First-principles data

With RPBE//rev-vdW-DF2, we obtain for splitting of CH3N(C)CH2CN(CH)CH3* into co-products CH3N(C)CH2CNCH3* and CH* on the (111) face of nickel (remark: not checked against measurements) a ΔEr (each adsorbed species calculated separately) of -0.88 eV.
With RPBE//r2SCAN+rVV10, we obtain for the etch step *IrO + *O → IrO2(g) (the Ir is an adatom, and takes O from the terrace) on Ir(111) with its terrace covered by 3.9 O per nm² (1.02 nm² supercell) (remark: not checked against measurements; the open-shell product is less sure) an E_rxn to the isolated products of 2.43 eV and an energy change on desorption of the gaseous product of 2.17 eV.
Calculations on the dissociation of adsorbed CCN into adsorbed C2 and adsorbed N on the Ru/Si-terminated (110) surface of CsCl-type RuSi with optB88-vdW//rev-vdW-DF2 (remark: not checked against measurements) yield a ΔEr (each adsorbed species calculated separately) of 0.49 eV.
Calculations on the reaction Si-C + NH3 → Si-NH2 + H-C of one molecule with one Si-C bond in hydrogenated amorphous silicon carbide (SiC:H) with 42% H (modelled as Si40C44H60) (mean over 3 typical bonds) with rev-vdW-DF2 on r2SCAN+rVV10 geometries (remark: the same calculation in r2SCAN+rVV10 missed its lab check on reaction energies; the glass is a bond-switching model) yield an energy of reaction from the separated gas molecule and glass, negative when energetically favored of 1.85 eV.
With optB88-vdW//rev-vdW-DF2, we obtain for the reaction RhH(PF3)3* → Rh(PF3)3* + H* on Al/Rh-terminated RhAl(110) (remark: this method puts whole depositions too far uphill) a ΔEr (each adsorbed species calculated separately) of -0.18 eV.
Calculations on SiH4* + Br* → SiH3* + HBr* on the Si-terminated C49-TiSi2(021) surface (lattice parameters a < c < b) with optB88-vdW//rev-vdW-DF2 (remark: not checked against measurements) yield a ΔEr (each adsorbed species calculated separately) of 0.63 eV.
With rev-vdW-DF2//r2SCAN+rVV10, we obtain for the reaction Hf(OiPr)4 → Hf(OiPr)3* + OiPr* (Hf(OiPr)4 = tetraisopropoxohafnium) on clean Mo(110) (surface cell area 1.54 nm²) (remark: not checked against measurements) an E(adsorbed products) − E(separated reactants), with the surface annealed of -3.45 eV.
Calculations on the reaction MoCl5 → MoCl4* + Cl* at a full inhibitor layer of phenol (bound by phenol + OH* → C6H5O* + H2O; 3.6 per nm²), less one molecule per cell, on non-crystalline Al2O3 with 7.2 surface OH groups per square nanometer (surface cell area 1.11 nm²) with HSE06-D3(BJ)//r2SCAN+rVV10 (remark: not checked against measurements; one patch of a glass that a learned potential made; the slab has a lower form) yield a ΔE_rxn (separated reactants → adsorbed products) of -0.65 eV.
With rev-vdW-DF2//r2SCAN+rVV10, we obtain for the reaction [C2H5O]* + Mo(NtBu)2(NMe2)2 → NMe2* + [C2H5O]Mo(NtBu)2(NMe2) (Mo(NtBu)2(NMe2)2 = bis(tert-butylimido)bis(dimethylamido)molybdenum) at a full inhibitor layer of ethanol (bound by EtOH → C2H5O* + ½ H2; 6.7 per nm²), less one molecule per cell, on clean W(110) (surface cell area 1.48 nm²) (remark: not checked against measurements; the reference layer relaxed to a lower form) a ΔE_rxn (separated reactants → adsorbed products) of 0.23 eV.
With RPBE//rev-vdW-DF2, we obtain for CH3N(CH3)CCH2* → CH3N(CH3)CCH* + H* on Al/Ni-terminated NiAl(110) (remark: not checked against measurements) a ΔEr (each adsorbed species calculated separately) of -0.04 eV.
Calculations on the reaction O-H* + HfCl4 → O-HfCl3* + HCl (first ligand exchange) on hydroxylated (0001) slab of hexagonal La2O3 bearing 10.0 OH per square nanometer of surface (1.20 nm² supercell) with r2SCAN+rVV10 (remark: not checked against measurements) yield an energy of reaction from isolated reactants to isolated products, at the best site identified of -2.81 eV.
Calculations on SiCl2N(CH3)2(ads) → N(CH3)2(ads) + SiCl2(ads) on CoSi2(111) with Si termination with RPBE//rev-vdW-DF2 (remark: not checked against measurements) yield a ΔEr (each adsorbed species calculated separately) of 0.32 eV.
With rev-vdW-DF2//r2SCAN+rVV10, we obtain for the reaction O-H* + Ru(PhEt)(Et-chd) → O-Ru(PhEt)(Et-chd·H)* (Ru(PhEt)(Et-chd) = (1-ethyl-1,4-cyclohexadiene)(ethylbenzene)ruthenium) at a full inhibitor layer of (dimethylamino)trimethylsilane (bound by SiMe3(NMe2) + H* → SiC3H9* + C2H7N; 0.7 per nm²) on methylated amorphous SiO2 with 2.8 Si-CH3/nm² and 1.4 OH/nm² (model of SiOCH) (surface cell area 1.45 nm²) (remark: not checked against measurements; one patch of a glass that a learned potential made; the slab may have a lower form) a ΔE_rxn (separated reactants → adsorbed products) of 0.04 eV.
With optB88-vdW//r2SCAN+rVV10, we obtain for the reaction O-H* + HfCp(NMe2)3 → O-Hf(C5H5)(NMe2)2* + HNMe2 (HfCp(NMe2)3 = (cyclopentadienyl)tris(dimethylamido)hafnium) on amorphous Si2N2O with 1.7 NH2, 3.4 OH and 3.4 NH per nm² (1.18 nm² cell) (remark: not checked against measurements; its edge-sharing tetrahedra may be unusually reactive; one patch of a glass that a learned potential made; the slab has a lower form) a ΔE_rxn (separated reactants → adsorbed products) of -2.01 eV, a ΔEr for non-interacting reactants going to non-interacting products of -1.63 eV and a gaseous product desorption energy of 0.38 eV.
With r2SCAN+rVV10//rev-vdW-DF2, we obtain for the reaction CH3NC(CH3)(O)NCH3* → Me-amd* + O* on Ru(10-11) (Me-amd: N,N'-dimethylacetamidinate) (remark: not checked against measurements) a ΔEr (each adsorbed species calculated separately) of -1.23 eV.
Calculations on the reaction O-H* + MgCp2 → O-Mg(C5H5)* + CpH (first ligand exchange) on OH/H-terminated Si(100)-(2×1) (one of each per dimer, all OH on the same side of the dimer row) (cell area 1.18 nm²) with rev-vdW-DF2//r2SCAN+rVV10 (remark: not checked against measurements) yield a final-state energy with the by-product desorbed, referenced to the isolated reactants of -0.87 eV, an energy of reaction with all products still adsorbed, relative to the isolated reactants of -0.93 eV and an energy required to desorb the gaseous product of 0.06 eV.
With rev-vdW-DF2, we obtain for the surface reaction Al(CH3)3Cl* + TiCl3* → Al(CH3)2Cl* + Ti(CH3)Cl3* on the Al-terminated γ-TiAl(110) surface (remark: this method puts whole depositions too far uphill) a ΔEr (each adsorbed species calculated separately) of -0.93 eV.
Calculations on COH* → CO* + H* on Al/Sc-terminated Al3Sc(111) with rev-vdW-DF2 (remark: not checked against measurements) yield a ΔEr (each adsorbed species calculated separately) of -0.99 eV.
Calculations on Cu(111): C2H2* → 2 CH* with optB88-vdW//rev-vdW-DF2 (remark: not checked against measurements) yield a ΔEr (each adsorbed species calculated separately) of 1.81 eV.
With rev-vdW-DF2, we obtain for CH2CH* dissociation to C2H2* + H* at the (111) surface of platinum (remark: not checked against measurements) a ΔEr (each adsorbed species calculated separately) of -0.02 eV.
With rev-vdW-DF2, we obtain for SiF2N(CH3)2(ads) → N(CH3)2(ads) + SiF2(ads) on TaSi2(10-12) with Si termination (remark: not checked against measurements) a ΔEr (each adsorbed species calculated separately) of 0.50 eV.
Calculations on SiBr3I* → SiBr2I* + Br* on Si-terminated TiSi(210) (b < c < a) with rev-vdW-DF2 (remark: not checked against measurements) yield a ΔEr (each adsorbed species calculated separately) of -2.00 eV.
With rev-vdW-DF2, we obtain for SiFI3(ads) → SiFI2(ads) + I(ads) on hexagonal MoSi2(10-11) (Si termination) (remark: not checked against measurements; an adsorbate has partly split; the surface itself rearranges) a ΔEr (each adsorbed species calculated separately) of -1.45 eV.
Calculations on the reaction O-H* + MoCl5 → O-MoCl4* + HCl at a full inhibitor layer of aniline (bound by aniline + OH* → C6H6N* + H2O; 4.2 per nm²), less one molecule per cell, on amorphous HfO2 with 6.7 OH per nm² (1.19 nm² cell) with optB88-vdW//r2SCAN+rVV10 (remark: not checked against measurements; its electronic state is in doubt; one patch of a glass that a learned potential made; other bonds change too) yield a ΔE_rxn (separated reactants → adsorbed products) of -1.26 eV.